La2Pt2IBr in C2/m
functional: rev-vdW-DF2
remark: doubtful
electron effective mass m*: 3.04 mₑ

MgZnSe2 in Pmn21
functional: r²SCAN
electron effective mass m*: 0.16 mₑ

trigonal PtHf$_{2}$S$_{4}$Se$_{2}$ in P3m1
functional: rVV10
electron effective mass m*: 0.64 mₑ

monoclinic CsSiH$_{2}$ in C2
functional: optB88-vdW
electron effective mass m*: 0.49 mₑ

trigonal MgGeSe$_{2}$ in P$\bar{3}$m1
functional: vdW-DF3-opt2
electron effective mass m*: 0.15 mₑ

rhombohedral AgCuScNaCl$_{6}$ in R3
functional: BEEF-vdW
remark: doubtful
electron effective mass m*: 3.17 mₑ

AlScIn2N4 in C2/m
functional: SOGGA
electron effective mass m*: 0.18 mₑ

CsIrS2 in R3m
functional: r2SCAN+D3(BJ)-ATM
electron effective mass m*: 0.50 mₑ

HfMoWO8 in P3m1
functional: r2SCAN+D3(BJ)
electron effective mass m*: 0.94 mₑ

orthorhombic AlGa$_{4}$As$_{2}$P$_{3}$ in Imm2
functional: HSE06
electron effective mass m*: 0.33 mₑ

orthorhombic Be$_{2}$Cd$_{2}$S$_{3}$Se in Pmm2
functional: mBJ
electron effective mass m*: 0.29 mₑ

trigonal Cd$_{2}$HgZnS$_{4}$ (cadmium mercury zinc sulfide) in P3m1
functional: rMS-RPBEl
electron effective mass m*: 0.12 mₑ

monoclinic Zn$_{4}$MgSe$_{2}$STe$_{2}$ in Cm
functional: HISS+SOC
electron effective mass m*: 0.17 mₑ

orthorhombic Zn$_{2}$LiNaAg$_{2}$Se$_{4}$ in C222
functional: PBEsol
electron effective mass m*: 0.19 mₑ

orthorhombic CsPH$_{2}$ in Imm2
functional: r²SCAN
electron effective mass m*: 0.63 mₑ

rhombohedral AuK$_{3}$SeS in R3c
functional: WC
electron effective mass m*: 0.44 mₑ